NaCuCO3 (space group P21/m) (gap: HSE06, wavelength: 589, thickness: 500) was studied in r²SCAN with independent particles and HSE06's gap, where absorption reaches 1 per μm (remark: 0.53 eV above the gap), where its absorption onset (α = 1 μm⁻¹) equals 3.64 eV. Zr2HS3Cl3 (space group Cm) was studied in r²SCAN+rVV10, where its enthalpy of formation equals -1.6 eV per atom. Within HSE06, PdPtGe2Se2 (space group P21) is found to have a theoretical band-gap energy of 0.5 eV. Within HSE06, CaBiBr2 (space group R-3m) is found to have a theoretical band-gap energy of 1.1 eV. Within r²SCAN, MnPtAl2 (space group I4/mmm) is found to have a D_calc of 8.97 g/cc, an atomization energy per atom of 4.72 eV per atom and a D(EF) of 0.558 per eV per atom. SnOF2 (space group Imma) was studied in HSE06, where its theoretical band-gap energy equals 3.5 eV. Li2SrNF (space group Cmcm) was studied in r²SCAN, of the electrons alone, where its birefringence Δn equals 0.166 and its n equals 2.066. Mn2ZnAs2 (space group Cm) was studied in r²SCAN, where its enthalpy of formation equals -0.3 eV per atom. Within r²SCAN, SrHf4(PO4)6 (space group R-3) is found to have a static relative permittivity of 10. Within PET-OMAD, Reuss's bound at 300 K, on a structure that the potential relaxed and DFT didn't, Li2BaHgSb2 (space group P3m1) is found to have a MLIP-predicted bulk modulus (Reuss average) at room temperature of 30.4 GPa. BaPb2O3 (space group R-3m) was studied in HSE06, where its theoretical band-gap energy equals 2.3 eV. BaPbBr2F2 (space group P4mm) was studied in HSE06, where its theoretical band-gap energy equals 4.3 eV. Li5NBr2 (space group Immm) was studied in r²SCAN, where its average volume per atom equals 17 Å3/atom. zirconia (ZrO2) (space group Pbcn) (temperature: 300) was studied in r²SCAN, where its largest eigenvalue of κ_lat (r2SCAN, phonon BTE, T = 300 K) equals 8.58 W m-1 K-1, its lattice contribution to the thermal conductivity along the least conducting axis at room temperature, calculated by solving the BTE with the r²SCAN functional equals 5.56 W m-1 K-1, its κL,max/κL,min at room temperature (r2SCAN, BTE) equals 1.55, its average lattice thermal conductivity κL at room temperature without isotope scattering (Boltzmann transport equation, r2SCAN) equals 7.46 W m-1 K-1, its mean phonon Γ/ω (r2SCAN, 300 K) equals 2.0 % and its off-diagonal share of the lattice thermal conductivity at room temperature from r2SCAN Boltzmann transport equals 6 %. Cu3Au-type ZrIr3 was studied in r²SCAN, where its ħω_p (r²SCAN) equals 6.27 eV, its electrical resistivity of a square nanowire 8 nm wide at room temperature (r2SCAN) equals 20.3 micro-ohm cm, its Ziman resistivity ρe-ph at T = 77 K (r²SCAN) equals 1.48 micro-ohm cm, its phonon-limited temperature coefficient of resistivity α (r2SCAN, 300 K) equals 0.36 % per K, its electron transport lifetime τtr at room temperature (Drude model, r2SCAN) equals 13.3 fs and its r2SCAN electrical resistivity anisotropy ratio (max/min) equals 1. Hf2TaTc2Ir (space group P4/mmm) was studied in PBEsol, where its D_calc equals 15.58 g/cc and its D(EF) equals 0.37 per eV per atom.